[B2GP-PLYP-D3(BJ)//ωB97X-D3(BJ)] the gas-phase dissociative electron attachment e⁻ + InMe2(OH2) → InMe2⁻ + H2O (remark: not checked against measurements): thermodynamic threshold (T = 0 K) = -0.96 eV
[GGA-PBEsol] Ru (space group P63/mmc, No. 194), S_Ru at an edge ⟨a⟩ dislocation with a prismatic glide plane, Burgers vector 1/3⟨11-20⟩, line along [0001], glide plane (1-100), one defect per 8.5 Å of line: distance between S and its closest neighboring atom in the bulk = 2.33 Å, Löwdin partial charge of S in bulk material = -0.01 e
[r²SCAN] Pca2₁ HfO2 with 6.25% Nd on cation sites, compensated by vacancies on 1.56% of O sites, (001) film at -2% biaxial strain, one quasi-random Hf30Nd2O63 cell, single domain, axis 1 the long one and 3 along the polarization as counted from fluorite (remark: not checked against measurements): elastic modulus C44 = 93 GPa, elastic modulus C55 = 91 GPa, elastic modulus C66 = 134 GPa
[GGA-PBEsol] polar orthorhombic (Pca21) HfO2, (001) film at -2% biaxial strain, single domain, axis 1 the long one and 3 along the polarization as counted from fluorite (remark: not checked against measurements): piezoelectric stress coefficient e33 = -0.75 C m⁻², piezoelectric stress coefficient e31 = -0.89 C m⁻², piezoelectric stress coefficient e32 = -1.43 C m⁻², piezoelectric stress coefficient e15 = -0.03 C m⁻², piezoelectric stress coefficient e24 = 0.82 C m⁻²
[ωB97M(2)//PBE0-D3(BJ)] gas-phase reaction Al(N(CH3)2)2(dmap) → AlH(N(CH3)2)(dmap) + CH3NCH2, dmap: 1-dimethylamino-2-propoxide (remark: not checked against measurements): ΔrH(298 K) = 160.5 kJ/mol
[HSE06 ΔSCF on r2SCAN+rVV10 geometries] CH3-functionalized a-SiO2 with 4.1 Si-CH3 sites per nm², N atom (in a molecule with no bond to the surface; bonded to H, N and C; donating an H bond to O) of intact adsorbed benzotriazole, coverage 0.69 per nm² (remark: not checked against measurements; one small patch, and a learned potential made the glass): core-level N 1s binding-energy shift (relative to N bonded to H, C and N in gaseous benzotriazole) = -1.51 eV
[LDA] scandium-doped wurtzite GaN (8.33% of cation sites), (0001) film at +1% biaxial strain, one quasi-random Ga44Sc4N48 cell, single domain (remark: not checked against measurements): piezoelectric stress coefficient e33 = 1.19 C m⁻², piezoelectric stress coefficient e31 = -0.41 C m⁻², piezoelectric stress coefficient e15 = -0.26 C m⁻², effective piezoelectric stress coefficient e31,f of a clamped film = -0.79 C m⁻²
[HSE] Si, arsenic substitutional adjacent to an arsenic substitutional, in its lowest form at each charge: defect relaxation volume for q = 0 = 5.5 Å^3, formation energy sensitivity to equibiaxial tensile strain in the (001) plane for the defect with charge 0, ∂E_form/∂ε = -42 meV/%, dE_f/dε for uniaxial stress ∥ [110] (ε > 0 in tension, q = 0, min. over orientations) = -50 meV/%, strain sensitivity of the defect formation energy under [110] uniaxial tensile stress, signed maximum over orientations (q = 0) = 11 meV/%
[r²SCAN] amorphous oxide of In and Zn in the atomic ratio 1:3, Zn atom (neighbours O at 1.89, 1.90, 2.11 and 2.26 Å; nearest metal Zn at 2.85 Å; 3.63 Å from the defect) at interstitial H (charge +1; as a hydroxyl; nearest metals Zn at 2.1 Å, Zn at 2.4 Å, In at 2.6 Å, In at 2.7 Å and Zn at 2.7 Å) (remark: such values missed their lab check; a learned potential made the glass; includes a lasting rearrangement of the glass; the sign means little, as η is near 1): C_Q(⁶⁷Zn) = 38.6 MHz, asymmetry ηQ of the quadrupole coupling tensor = 0.99
[HSE] Cr on B's site in free-standing monolayer h-BN (remark: such values missed their lab check): (0/+) thermodynamic transition level above the valence band edge = -0.21 eV, CTL (+1/0) w.r.t. vacuum = -6.78 eV, (-/0) thermodynamic transition level above the valence band edge = 4.83 eV, CTL (0/-1) w.r.t. vacuum = -1.73 eV
[HSE06 + Boltzmann transport with a constant mean free path] Mo2SbS2 (space group P21/m), r2SCAN structure, axes b < a < c (remark: the same calculation in r2SCAN missed its lab check; so anisotropic that a polycrystal's value can lie far from the mean): apparent charge-carrier density from the modulus of the mean Hall constant at 295 K = 1.03 ×10²² cm⁻³, Hall mobility per nm of mean free path at 295 K = 2.07 cm² V⁻¹ s⁻¹
[rev-vdW-DF2] alpha-Ta5Si3: nearest-neighbor Si-Si distance = 2.413 Å, d_min(Si-Ta) = 2.562 Å, nearest-neighbor Ta-Ta distance = 2.845 Å
[ωB97M-V//ωB97X-D3(BJ)] gas-phase dissociative ionization e⁻ + 2-C5F8 → CF3CF2CCCF2 + F⁺ + 2 e⁻, parent molecule: octafluoro-2-pentyne: thermodynamic threshold (T = 0 K) = 22.30 eV
[ωB97X-D3(BJ)] the transition state of the gas-phase abstraction SiH(CH3)3 + H → Si(CH3)3 + H2, doublet path: r_Si–H (breaking bond) = 1.63 Å, Mayer bond order of the scissile silicon–hydrogen bond = 0.70, d(H–H) of the forming bond = 1.12 Å, MBO of the forming H–H bond = 0.22
[r²SCAN] PdSi (palladium silicide) (space group Pnma, No. 62), vacancy-mediated Si self-diffusion jump, 2.76 Å jump with fractional vector -0.35, -0.5, -0.14 (remark: not checked against measurements): activation barrier for the jump = 0.93 eV
[HSE] HfSiO4 (space group I41/amd), Si on Hf's site, in its lowest form at each charge (remark: not checked against measurements): defect relaxation volume for q = 0 = -8.6 Å^3, formation energy sensitivity to equibiaxial tensile strain in the (001) plane for the defect with charge 0, ∂E_form/∂ε = 335 meV/%, dE_f/dε for uniaxial stress ∥ [100] (ε > 0 in tension, q = 0, min. over orientations) = 129 meV/%, strain sensitivity of the defect formation energy under [100] uniaxial tensile stress, signed maximum over orientations (q = 0) = 190 meV/%
[optB88-vdW//rev-vdW-DF2] reaction MoH2Cp2* → MoH2(Cp)* + (Cp)* on Mo/N-terminated β-Mo2N(001) (remark: this method puts whole depositions too far uphill): energy of reaction with all species adsorbed separately = -0.39 eV
[rev-vdW-DF2//r2SCAN+rVV10] hydroxylated (0001) surface of α-Al2O3 with a bridging OH density of 15.3 nm⁻², reaction O-MoCl4* + H2O → O-MoCl3(OH)* + HCl (co-reactant's ligand exchange; following O-H* + MoCl5 → O-MoCl4* + HCl; the grafted Mo is bonded to one O of the surface), 1.37 nm² cell (remark: not checked against measurements): reactant adsorption energy (negative if bound) = -0.69 eV, energy change on going from the separated reactants to the separated products = 0.26 eV, reaction energy ΔE, separated reactants → adsorbed products (before desorption) = -0.27 eV, desorption energy of the gas-phase product = 0.53 eV
[HSE06-D3(BJ)//r2SCAN+rVV10] β-Si3N4(0001) with 6.0 OH and 6.0 NH per nm², reaction O-H* + MoCp2H2 → O-MoH(C5H5)2* + H2 (MoCp2H2 = bis(cyclopentadienyl)dihydridomolybdenum), 1.50 nm² cell (remark: r2SCAN+rVV10 missed its lab check on barriers; the slab has a lower form): barrier height measured from the adsorbed state = 1.82 eV, transition-state energy relative to the separated reactants = 0.89 eV
[LAK] interstitial N in a stack of amorphous Al2O3 between TiN(001) electrodes, 1.7 Å from the electrode's outer plane at interface 1, 8.6×10¹³ per cm² (remark: one site in one model; includes a wider rearrangement of the stack; not checked against measurements): E_f at the electrode's EF (N2 molecule reference) = 0.60 eV
[GGA-PBEsol] Cu at the coincidence interface of Ru(0001) with β-Si3N4(0001), one solute atom per 1.58 nm², matched at 25:3 surface cells, rotated by 30°, Si3N4 strained by 2.6% and 2.6% (remark: not checked against measurements; an idealized interface, with no sites tried inside the Si3N4): lowest segregation energy, referenced to a substitutional site in bulk Ru (negative values favour segregation) = -0.96 eV
[RPBE//rev-vdW-DF2] O3(a) → O2(a) + O(a) on the Pt(111) facet (remark: it probably has a faster way to split): activation barrier relative to the adsorbed reactant = 0.12 eV, transition-state energy referenced to the vapour-phase reactant = -0.90 eV
[HSE06 (relaxed in HSE06)] interstitial molecular N2 in amorphous In-Ga-Zn-O with In:Ga:Zn of 4:1:1, at a site beside a void where it rests at charge 0 as an N2 molecule, with N bonded to no metal, and N bonded to no metal, Fermi level at the conduction band minimum, against N2 gas (remark: a learned potential made the glass; not checked against measurements; without dispersion; one site in one model): E^f (q = 0) = 1.47 eV
[scalar-relativistic r2SCAN] free pair of neutral technetium and tantalum atoms, lowest electronic state found, the interaction energy over the bare nuclei's repulsion (remark: not checked against measurements): screening function at r = 0.35 Å = 0.0811, screening function at r = 0.4 Å = 0.0634, screening function at r = 0.45 Å = 0.0498, screening function at r = 0.5 Å = 0.0389, screening function at r = 0.6 Å = 0.0246, screening function at r = 0.7 Å = 0.0163